DFT results

Formula	Space group	System	Functional	Remark	Result	experimental value
Sn2GeSe3	P-3m1	biaxial ε∥ = -1.5%, (0001) plane	rev-vdW-DF2	-	V/N 26.2 A^3/atom	-
WAl4	Cm	biaxial ε∥ = -0.5%, (010) plane	PET-OMat-S (machine-learned potential)	-	V/N 16.0 A^3/atom	-
CdCoO2	R3m	-	MACE-MPA-0 (machine-learned potential)	not the ground state; without LO-TO splitting	highest phonon wavenumber at q = 0 (without LO–TO splitting) 513 cm-1	-
SnSiWO6	R3	-	DFT (PBE)	-	unit-cell edge length a 5.479 angstrom; unit-cell parameter c 13.85 angstrom; density 5.903 g/cm³; average distance from each atom to its closest neighbor 1.857 angstrom; shortest O–X distance (X in the first shell) 1.803 angstrom; maximum first-shell bond length around oxygen 1.871 angstrom	-
Li2TaNbO6	R3	under 4.5 GPa pressure	MACE-MPA-0+D3(BJ) (machine-learned potential)	-	V/N 10.3 A^3/atom	-
Ga6P5As	P-4m2	-	GLLB-SC	doubtful	conduction-band effective mass 0.32 mₑ	-
platinum	Fm-3m	biaxial ε∥ = +1.2%, (111) plane	GFN1-xTB (tight binding)	-	strain energy Es -2.960 meV/atom; ⟨σ∥⟩ (tension positive) -0.878 GPa	-
CdIn2Se4	I-42m	at 4.5 GPa	B3LYP	-	computed energy gap 1.84 eV	CdIn2Se4 (α, P-42m) at ambient pressure: band gap = 1.55 eV (indirect, photoconductivity)
TiPtTe4	P2/m	at 2 GPa	PBE+D3(BJ)	-	maximum first-shell bond length around platinum 2.756 angstrom; ΔV/V0 -3.535 %	-
Y4Pd4AlBi	P4/m	uniaxial strain ε = +3% along [100]	DFT (PBE)	-	D(E) averaged from about 0.2 eV below to about 0.2 eV above EF 0.601 states/eV per atom; uniaxial stress (tension positive) 2.047 GPa	-
PbSn3O4	-	two-dimensional structure	HSE06@PBE	-	computed energy gap 3.36 eV	-
Ti3TaCo12	R-3m	-	SevenNet-0 (machine-learned potential)	-	formation enthalpy -0.28 eV/atom	-